DFT results

| compound | method | remark | carbon-hydrogen distance in the activated complex (bond being broken) [Å] | ν‡ (magnitude of the imaginary frequency, fixed slab) [cm^-1] | q_ads(TS), net Bader charge [e] | ZPE(TS) − ZPE(reactant state) [eV] |
|---|---|---|---|---|---|---|
| CH₃* → CH₂* + H* on the Si-terminated tetragonal MoSi₂(112) surface | rev-vdW-DF2 | the surface itself rearranges | 1.71 | 801 | -1.10 | -0.14 |